Simulation summary

Task: estimate the r²SCAN result for the B_C-H_i complex in 4H-carborundum (#186) (polytype 4H, total charge Q = 0, local symmetry Cs).
Answer: bond length r(H–B) in the defect centre 1.184 Å and total spin moment m_spin 0 μB

Q: What does RPBE//r2SCAN+rVV10 give for the reaction SiH4(g) → SiH3* + H* (dissociative adsorption) at the two atoms of one dimer (bare Ge and bare Ge) on otherwise H-covered Ge(001) with a (2×1) reconstruction (periodic surface cell, 2.56 nm²) (remark: r2SCAN+rVV10 missed its lab check on barriers)?
A: The activation barrier relative to the adsorbed state is 0.52 eV, the transition state energy with respect to the isolated reactants is 0.72 eV, the reverse activation energy is 1.70 eV and the energetic span of the reaction path (largest rise from any state to a later one) is 0.72 eV.

Q: What does ωB97M-V//r2SCAN+rVV10 give for the reaction Be (adatom) + Ga (top layer) → Be (top layer) + Ga (adatom) (an adatom's exchange into the top layer) on adsorbate-free GaN(11-20) (periodic surface cell, 1.14 nm²) (remark: not checked against measurements)?
A: The energy change of the reaction is -1.93 eV.

Q: What does detailed balance with unit sticking on RPBE//rev-vdW-DF2 give for SiO on the mixed aluminum/scandium-terminated Al3Sc (111) surface (remark: the same calculation in rev-vdW-DF2 missed its lab check on binding energies)?
A: The lg(k_des/s⁻¹) at T = 200 °C is -4.6, the lg(k_des/s⁻¹) at T = 300 °C is -1.0 and the lg(k_des/s⁻¹) at T = 400 °C is 1.5.

Task: estimate the ωB97M-V/SMD//B3LYP-D4 result for the aqueous reaction H2O + H6O5Si3 (SMILES O[Si]1(O)O[SiH2]O[SiH2]O1) → Si(OH)3(OSiH2OSiH2OH) (undissociated molecules at 1 mol/L in pure water, no explicit solvent) (remark: checked against only a few measurements).
Answer: reaction free energy at 25 °C 13.3 kJ mol⁻¹ and reaction electronic energy -15.0 kJ mol⁻¹

Task: estimate the PBE0-D3(BJ)/SMD//B3LYP-D4 result for the aqueous-phase process H3PO4 + SiCl(SiH3)3 → HCl + Si(SiH3)3(OP(O)(OH)2) (in pure water, 1 M undissociated molecules, continuum solvation only) (remark: checked against only a few measurements).
Answer: reaction free energy at 25 °C 27.5 kJ mol⁻¹

Q: What does scalar-relativistic LDA give for a homonuclear pair of neutral boron atoms in isolation (lowest electronic state found, unrestricted calculation) (remark: unlike r2SCAN's)?
A: The net number of unpaired spins at a separation of 1 Å is 2.

Task: estimate the r2SCAN+rVV10 result for a shorted capacitor of wurtzite Al0.67Sc0.33N (0001) between Al(111) electrodes (6 cation planes thick, ordered alloy with zigzag chains of the rarer cation, fcc Al strained to fit the film, abrupt single-domain model) (remark: not checked against measurements; the film is so thin that its interfaces distort its middle; an electrode reconstructed).
Answer: P_z(film center)/P_z(bulk) 101 %

Q: What does r2SCAN+rVV10 give for hydroxylated monoclinic ZrO2(-111) (4.5 bridging OH per nm²) with adsorbed O2 (undissociated, 0.75 molecules/nm²)?
A: The Bader charge on the adsorbate (net, positive for electron loss) is -0.03 e, the change in vacuum level on adsorption is -0.07 eV and the size of the Hirshfeld-partitioned spin moment on the adsorbed species is 1.94 μB.

Task: estimate the PBEsol on HSE06 geometries result for interstitial C (charge 0; 0.4 Å into the amorphous SiO2 from the interface at the C face (000-1) of 4H-SiC; nearest its centre are C at 0.0 Å, O at 1.3 Å and C at 1.4 Å) in a stack of 4H-SiC/SiO2 heterostructure formed on the polar faces (model no. 3) (remark: atoms' shifts narrowly missed their lab check; one small model of the interface; a lower structure may be missing).
Answer: initial-state contribution to the defect-induced Si 2p binding-energy shift of an atom 3.1 Å from the defect's center 0.11 eV and initial-state contribution to the defect-induced C 1s binding-energy shift of an atom 3.2 Å from the defect's center 0.05 eV

Task: estimate the PBE0-D3(BJ)//ωB97X-D3(BJ) result for H atom loss from gaseous SiHClBr2 to form SiClBr2 (remark: not checked against measurements).
Answer: bond dissociation energy at 0 K 3.57 eV

Task: estimate the LDA result for Ruddlesden-Popper Sr3Ti2O7 with 1 Sr replaced by Ba per 2 formula units (stress-free, space group Cmmm, the ideal Ruddlesden-Popper cell's axes a ≤ b) (remark: the same calculation in r2SCAN+rVV10 missed its lab check).
Answer: soft-mode frequency along the a axis 97 1/cm, soft-mode frequency along the b axis 97 1/cm, soft TO mode frequency for E ∥ c 206 1/cm, fraction of the a-axis ionic permittivity due to the soft mode 0.12, ratio of the soft-mode dielectric strength to the ionic permittivity along b 0.12 and soft-mode dielectric strength normalised to the sum over all polar phonons (E ∥ c) 0.29

Task: estimate the RPBE on rescaled r2SCAN geometries result for nitrogen trapped by the aluminum vacancy in copper dialuminide (#140) (N neighboring 4 Al, incl. Al vacancy formation, μ_N from N2(g), μ_Al from pure Al) (remark: not checked against measurements).
Answer: E_sol (no ZPE) 0.28 eV and solution energy E_sol with r²SCAN ZPE 0.31 eV

Q: What does ωB97M-V//ωB97X-D3(BJ) give for the gas-phase dissociation CoOI2 → CoI2 + O (remark: not checked against measurements; a ground state's spin is unsure)?
A: The bond dissociation energy at 0 K is 1.62 eV.

Q: What does HSE06 ΔSCF on r2SCAN+rVV10 geometries give for a Cl atom (bonded to Si of the surface) of reacted MoOCl4 (split into Cl3MoO (on O) and Cl (on Si)) on amorphous SiO2 surface at a coverage of 4.1 F atoms per nm² (coverage = 0.69/nm2) (remark: its lab check passed, but had no case like this; one small patch, and a learned potential made the glass; the surface is metastable, as it has a lower form; other products may be lower)?
A: The chlorine 2p3/2 ionisation energy referred to the adsorbate-free surface's vacuum level after calibration against a single measured line is 206.07 eV.

Q: What does HSE06 ΔSCF on r2SCAN+rVV10 geometries give for an N atom (in C12H33HfN4; bonded to 2 C and Hf; one of 3 alike) of reacted Hf(NEtMe)4 (turned into C12H33HfN4 (with H from the slab, on O)) on amorphous Al2O3 with a surface OH density of 7.2 nm⁻² (coverage = 0.45/nm2) (remark: not checked against measurements; one small patch, and a learned potential made the glass; the surface is metastable, as it has a lower form; other products may be lower)?
A: The N 1s core-level shift relative to N bonded to 2 C and one Hf in gas-phase Hf(NEtMe)4 is 0.14 eV.

Q: What does r2SCAN-D4//ωB97X-D3(BJ) give for the post-reaction complex for the gas-phase ligand metathesis Rh(CH2CHCH2)3 + SiH2I2 → Rh(CH2CHCH2)2I + SiH2ICH2CHCH2 (calculated as a singlet) (remark: not checked against measurements)?
A: The relative enthalpy ΔH at 298 K (isolated reactants taken as zero) is -52.0 kJ mol⁻¹.

Task: estimate the HSE06 result for the V_In-V_O complex in bixbyite indium sesquioxide (#206) (charge 0, spin 1/2, on the In site with 6 O at a mean 2.19 Å, about C1 symmetry, nucleus: In with 6 O at 2.13 to 2.25 Å, 2.25 Å from the atom with the most spin) (remark: this charge is never the stable one; the isotropic part lacks core polarization).
Answer: A_iso(¹¹⁵In) -65.6 MHz and b(¹¹⁵In) (A∥ = a + 2b) -2.42 MHz

Task: estimate the HSE06-D3(BJ)//r2SCAN+rVV10 result for the etch step (*O)2(*SiH)SiH + H(g) → (*O)(*SiH)SiH2 + *O• (H• breaking the Si-O back bond, from the Si side; O inserted in two of its back bonds) on Si(100) 2×1 with both atoms of every dimer bearing one H (1.18 nm^2 surface supercell) (remark: not checked against measurements; other bonds change too).
Answer: reaction energy relative to the separated reactants -1.65 eV

Task: estimate the HSE06-D3(BJ)//r2SCAN+rVV10 result for the reaction N-H* + Ta(NtBu)(NEt2)3 → N-Ta(NtBu)(NEt2)2* + HNEt2 (first ligand exchange) on β-Si3N4(0001), surface coverage 6.0 NH2 nm⁻² and 6.0 NH nm⁻² (periodic surface cell, 1.50 nm²) (remark: r2SCAN+rVV10 missed its lab check on barriers; includes a rearrangement after desorption).
Answer: overall reaction barrier, maximum energy rise from any state to a subsequent state, including product desorption 1.41 eV

Task: estimate the r2SCAN+rVV10 result for H adsorbed on clean Ni(111), coverage 4.8 nm⁻² (0.62 nm^2 surface supercell).
Answer: q_Ni from Bader analysis before modification, averaged over surface Ni that will bond to 1 added H -0.04 e, mean Bader charge of surface Ni bonded to 1 added H, after modification 0.05 e, average initial length of the Ni–Ni back bonds left unbroken by the modification, for surface Ni atoms that bond to 1 added H 2.446 Å and average backbond length to Ni after the modification for surface Ni bound to 1 of the added H (intact backbonds only) 2.449 Å

Q: What does r2SCAN with semicore states give for an O atom (bonded to 2 Ga and 1 Zn at 1.83 to 1.98 Å) in amorphous gallium-zinc oxide (5:1 Ga:Zn) (quenched, defect-free, sample ID 1) (remark: such values missed their lab check; a learned potential made the glass)?
A: The ¹⁷O quadrupolar coupling constant C_Q is 4.65 MHz.

Task: estimate the scalar-relativistic CCSD(T) result for an isolated pair of neutral B and Al atoms (lowest electronic state found, relative to the separate atoms) (remark: not checked against measurements).
Answer: potential energy of interaction with the atoms 0.07 Å apart 8519.2 eV, potential energy of interaction with the atoms 0.1 Å apart 5078.3 eV, potential energy of interaction with the atoms 0.125 Å apart 3568.2 eV, potential energy of interaction with the atoms 0.15 Å apart 2629.7 eV, potential energy of interaction with the atoms 0.2 Å apart 1591.1 eV and potential energy of interaction with the atoms 0.25 Å apart 1069.2 eV

Q: What does RPBE//rev-vdW-DF2 give for the bond-breaking step that turns adsorbed CH3NH into adsorbed CH2NH plus hydrogen adatom on Ni/Si-terminated NiSi(111) (remark: the barrier may be too low, as DFT didn't follow the whole path)?
A: The activation barrier relative to the adsorbed reactant is 1.12 eV.

Q: What does HSE06 give for near-interface O vacancy in Al2O3/Si(001) (Al2O3/Si(001) interface 1 (upper Si face), 2.8 Å into the a-Al2O3, site coordinated by 3 Al) (remark: one site in one model; a nearby site is lower; a lower state of another sort isn't counted; a lower structure may be missing; this method missed its lab check; includes rebonding)?
A: The configuration-coordinate difference ΔQ between the +2 and 0 charge states is 12.5 amu^½ Å.

Q: What does transition-state theory on rev-vdW-DF2//r2SCAN+rVV10 give for the reaction [C5H7O2]* + Ru(dmbd)(CO)3 → [C5H7O2]Ru(dmbd)(CO)2* + CO (Ru(dmbd)(CO)3 = tricarbonyl(2,3-dimethylbutadiene)ruthenium) at a full inhibitor layer of acetylacetone (enol) (bound by Hacac → C5H7O2* + ½ H2; 2.5 per nm²), less one molecule per cell, on clean (0001) facet of Ru (10 Pa gas pressure, 1.57 nm² cell) (remark: not checked against measurements; a spectator ligand has slipped on or left its metal; from a constrained structure, not a true saddle; other bonds change too; the product can fall back, so it assumes a further step that takes 1 s; the products lie above the transition state; the top may be a constrained point on the way into the layer; with estimated vibrations)?
A: The log10(r_net / s⁻¹) per site at 150 °C, competing reactions neglected is -1.5, the log10(r_net / s⁻¹) per site at 250 °C, competing reactions neglected is -4.1 and the log10(r_net / s⁻¹) per site at 350 °C, competing reactions neglected is -5.8.

Task: estimate the GGA-PBEsol result for the N-terminated rock-salt TiN(111) / fcc Al(111) junction (listed from the bottom up, strained by up to 3%, close-packed rows parallel) (remark: the same calculation in r2SCAN missed its lab check; an idealized interface).
Answer: W_adh for TiN (bottom)/Al (top) 5.14 J/m2

Q: What does r2SCAN+rVV10 give for the reaction Si-CH3 + H2O → Si-OH + CH4 of one molecule with one Si-CH3 bond in a-SiC:H with 42 at.% H (modeled as Si40C44H60) (at one 1.89 Å bond picked for a low product, with the attacked Si bonded to 3 C and 1 Si, and the leaving C to 3 H and 1 Si at angles of 107°, 107° and 119° to the bond, in the product) (remark: the glass is a bond-switching model)?
A: The net atomic charge on the attacked Si (Bader) is 2.17 e and the net Bader charge on the reacting molecule's O is -1.46 e.

Q: What does r2SCAN+rVV10 give for the reaction Si-CH3 + CH3OH → Si-OCH3 + CH4 of one molecule with one Si-CH3 bond in organosilica glass (SiCOH) with Si:CH3 = 3:2 (model composition Si27C18O45H54) (at one 1.84 Å bond picked for a low transition state and for a low product, with the attacked Si bonded to 3 O and 1 C, and the leaving C to 3 H and 1 Si at angles of 109°, 112° and 112° to the bond, with the molecule beside it, before it reacts) (remark: the glass is a bond-switching model)?
A: The internuclear distance r between the attacked silicon and the leaving carbon is 1.84 Å, the distance of the molecule's oxygen atom from the attacked silicon atom is 4.47 Å, the O–H distance (O from the molecule, H the transferred atom) is 0.97 Å and the interatomic distance between the departing C and the migrating H is 3.90 Å.

Task: estimate the r2SCAN+rVV10 result for the reaction PH2* → PH* + H* (decomposition of an adsorbed fragment; the group's H moves to a surface Si atom that is two bonds from its site, and its P atom bonds to a surface Si atom that is two bonds from its site) at the two atoms of one dimer (Si-PH2 and Ge-H) on otherwise unpassivated Si(001)-(2×1) (periodic surface cell, 2.36 nm²) (remark: not checked against measurements; a bare dimer is flat rather than buckled in some state).
Answer: energy change of the reaction -0.43 eV and ΔE_r to the product at the lowest-energy site found -0.63 eV

Q: What does ωB97M-V without VV10//ωB97X-D3(BJ) give for gaseous GaMe(dmae) (name: (2-dimethylaminoethoxo)(methyl)gallium) (remark: not checked against measurements)?
A: The mean electronic polarisability at zero frequency is 16.6 Å³.

Task: estimate the r2SCAN with HSE06 band edges result for a Nb_Hf center in ferroelectric orthorhombic hafnium dioxide (dopant-favourable growth limit, (Δμ_Nb, Δμ_Hf) = (-0.73, -3.7) eV with respect to the elements) (remark: not checked against measurements).
Answer: defect formation energy with E_F halfway between the VBM and CBM -0.35 eV